First-principles data

r2SCAN gives CaGe<sub>2</sub>MgRu<sub>2</sub> [P4mm, tetragonal] an unscreened Drude plasma energy of 2.50 eV, a smallest principal Drude plasma energy ħω_p of 1.01 eV, a lowest bulk plasmon energy of 17.36 eV, a solar absorptance of an opaque sample of 52 %, a luminous transmittance T<sub>lum</sub> for a 10 nm thin film of 29 % and a hyperbolic window width of 0.05 eV.